## a-GaZnO (Ga:Zn = 2:1), O atom (bonded to 2 Ga and 1 Zn; 2.56 Å from the defect) at an O vacancy (charge +2; the missing O was bonded to 2 Ga and 1 Zn; nearest metals Zn at 1.7 Å, Ga at 2.2 Å, Ga at 2.6 Å, Ga at 3.1 Å and Zn at 3.1 Å)
r²SCAN results
remark: such values missed their lab check; a learned potential made the glass; includes a lasting rearrangement of the glass
¹⁷O C_Q: 5.82 MHz
ηQ: 0.55